Calculated properties

crystal; space group; functional; volume-normalized absorption cross section of a small nanosphere in water (400–700 nm) [μm²/μm³]; volume-normalized absorption cross section of a small nanosphere in water (700–1350 nm) [μm²/μm³]
Sc₂Rh₄GaGe; P4/mmm; r2SCAN; 12; 4.7
GdRu₂SiC; Cmcm; r2SCAN; 14; 6.5
Ti₄Ag₃; I4/mmm; r2SCAN; 14; 4.0
YNi₂Sn₂; I4/mmm; r2SCAN; 17; 11
Y₂Cu₃Ga; Fmmm; r2SCAN; 35; 3.8
Pt₅Ga₃; Cmmm; r2SCAN; 12; 5.2
LaFe₃Al₂; P6/mmm; r2SCAN; 16; 4.5
BaMg4Sn2; P42/mnm; r2SCAN; 14; 4.5
WIr₃Ga₂; P4/mmm; r2SCAN; 13; 4.9
Ti₄RhIr; C2/m; r2SCAN; 11; 3.7
ZrVS₄; C2/m; r2SCAN+rVV10; 13; 4.7
SrMgPt₂Al; I-4m2; r2SCAN; 25; 6.1
MgRu2Si2; P4/mbm; r2SCAN; 19; 7.5
ordered YMg₀.₅Zn₁.₅Ga₂; P-4m2; r2SCAN; 13; 4.3
WMn4Al3; P4/mmm; r2SCAN; 11; 3.5
Sr₂PdSn₃; Cm; r2SCAN; 15; 5.3
TaPt₃Al₂; P4/mmm; r2SCAN; 17; 5.7
Hf6Sn2As; P-62m; r2SCAN; 16; 4.0
TaV₃C₂As₂; P3m1; r2SCAN; 14; 4.6
Dy2RuB6; Pbam; r2SCAN; 11; 3.0
CaAg₆Ga₂; P4/mmm; r2SCAN; 24; 2.7
Cu₂Ag₅Zn₄; C2/m; r2SCAN; 21; 1.7
HfVN; P4/nmm; r2SCAN; 14; 8.8
PdCu4Zn4; I4/mmm; r2SCAN; 26; 1.0
Sc₄BiPSe₂; P2/m; r2SCAN; 14; 10
HfPt₂Ga₂; Pmmn; r2SCAN; 15; 5.3
CrMnFe2N; P4/mmm; r2SCAN; 14; 5.8
YNi₂Ge; P6₃/mmc; r2SCAN; 24; 9.2
Sc4PdAg2Al; R-3m; r2SCAN; 24; 8.9
Ca2Ni4CuGe3; P-4m2; r2SCAN; 26; 6.2
ScNiB₄; I4/mmm; r2SCAN; 16; 5.9
CuAsTeO₆; P-31c; r2SCAN+U; 5.9; 3.1